Simulation summary

Formula, Case, Theory, Remark, Formation energy of the initial state from the neutral dangling bond and gas-phase NH3 [eV], "TS energy referenced to the separated reactants, neutral dangling bond and gas-phase NH3 [eV]", "EFS − E(DB⁰) − E(NH3, gas) [eV]"
a Si dangling bond (backed by three C) near the interface of SiO2 on the polar faces of 4H-SiC (model 3), "0.6 Å into the 4H-SiC from interface 1, the Si face, (0001), of 4H-SiC against SiO2, total charge 0, reaction: Si• + NH3 → Si-NH2 + H", r²SCAN+rVV10, "one path at one site in one model; the bonds that change differ from those named; the released atom ends up bonded, not free; not checked against measurements", -1.27, -0.62, -2.28